PBE gives L10 NiPt a density of 15.73 g/cm³, a mean distance to the nearest neighbour of 2.642 Å, a lattice constant a of 2.719 Å, a lattice constant c of 3.624 Å and a mean distance from the Ni site to its 12 nearest neighbours of 2.667 Å.
r2SCAN predicts that PbSeTe₄Zn₄ (R3m) has an energy of formation of -0.51 eV per atom.